Ir2PuSi2 (P4/nmm), (101) face, terminated by half a layer of Pu, with IrSi beneath
functional: r²SCAN
surface energy σ: 1.75 J/m2

orthorhombic HgO, (021) face, O-terminated, with 2 Hg beneath
functional: r2SCAN+rVV10
surface energy σ: 0.49 J/m2

Al4FeGe2Y2 (I4/mmm), (101) face, Al-terminated, with Ge beneath
functional: r²SCAN
surface energy σ: 1.53 J/m2

CdI2-type I2Mg (P-3m1), (10-11) face, I-terminated, with Mg beneath
functional: r2SCAN+rVV10
surface energy σ: 0.28 J/m2

Y2Pd (Pnma), (001) surface, ending in Y over YPd
functional: r²SCAN
surface energy σ: 1.06 J/m2

FeO12P3Ti2 (R-3c), (10-11) face, terminated by half a layer of PO2, with O beneath
functional: r²SCAN
surface energy σ: 1.06 J/m2

Sr2Co(BO3)2 (C2/m), (001) surface, ending in Sr over 2 O
functional: r2SCAN+U
surface energy σ: 0.59 J/m2

Ba2NbO6Ti (Fm-3m), (110) face, terminated by half a layer of O, with Ba2TiNbO2 beneath
functional: r²SCAN
surface energy σ: 1.45 J/m2